## rhombohedral MgZn4O5 (magnesium zinc oxide) (R3m, rhombohedral)
r²SCAN results
hole mass (harmonic mean over directions): 0.707 m_e

## cubic Cu4OS (P-43m, cubic), +1% uniaxial deformation along [111]
GGA-PBE results
remark: doubtful
uniaxial stress, positive in tension: -0.088 GPa

## trigonal Cu2GaAlO4 (copper gallium aluminum oxide) (P-3m1, trigonal)
GGA-PBEsol results
shear modulus (Hill average): 70.59 GPa
Young's modulus (Hill average): 186.6 GPa
elastic constant C11: 268.0 GPa
elastic constant C12: 83.18 GPa
elastic constant C13: 102.5 GPa

## Ru3NiSi8 (Cmmm)
GGA-PBE results
remark: doubtful: it includes the strain energy of another functional's geometry
formation energy: -0.29 eV/atom